Q: What does HSE give for a (100)-oriented surface of tetragonal CoSn2 in I4/mcm, tetragonal (12.6-Å-thick slab)?
A: The work function Φ is 4.3 eV.

Task: estimate the DFT-LDA result for V substituting for Nb (14-fold site) in Nb6CP2 in C2/m (1 in 18) (remark: doubtful: it includes the strain energy of another functional's geometry).
Answer: substitution energy 0.5 eV

Q: What does r²SCAN give for a (001)-oriented surface of tetragonal YCo4Sn2Ge4 in I-42m, tetragonal (4.2-Å-thick slab)?
A: The surface energy per unit area is 1.5 J m-2.

Task: estimate the HSE result for the neutral point defect Pt_Ir in rhombohedral Sc4IrPt2Zn in R-3m, rhombohedral (supercell of 32 atoms).
Answer: DOS within ~0.4 eV of EF 0.398 states/eV per atom

Q: What does GGA-PBEsol give for trigonal Rh2In3 in P-3m1, trigonal?
A: The calculated energy gap is 0.0 eV.

Task: estimate the PET-MAD-S 1.6 (machine-learned potential) result for the point defect Al_Ga in orthorhombic AuAg4Ga in Amm2, orthorhombic (site fraction 1/6).
Answer: substitution energy -0.1 eV

Task: estimate the HSE result for a two-dimensional (2D) nanosheet of orthorhombic WOF3 in Cmcm, orthorhombic (N = 2 layers).
Answer: calculated energy gap 0.0 eV

Task: estimate the HSE result for the neutral point defect O_i in tetragonal HfZrAg in P4/nmm, tetragonal (supercell of 24 atoms).
Answer: DOS within ~0.4 eV of EF 0.624 states/eV per atom

Q: What does r²SCAN give for monoclinic ZnSnP2O8 in C2/m, monoclinic?
A: The mean atomic volume is 12 Å^3/atom.

Task: estimate the PBEsol+U result for the point defect Bi_Ti in orthorhombic AgCrTiS4 in I212121, orthorhombic (site fraction 1/4) (remark: doubtful: the moment doesn't fit the electron count, so bands are partly filled on this k-mesh).
Answer: calculated ε(lowest unoccupied) − ε(highest occupied) 0.000 eV

Q: What does GGA-PBEsol give for a neutral S vacancy (next to 4 Co) in Co4NiVS8 in R3m (28-atom cell)?
A: The mean outward NN displacement Δr around the defect is 0.052 Å and the maximum host-atom displacement is 0.101 Å.

Q: What does r²SCAN give for the neutral point defect Vac_W (site 3 of 4) in triclinic TaW in P-1, triclinic (supercell of 32 atoms)?
A: The DOS within ~0.4 eV of EF is 0.740 states/eV per atom.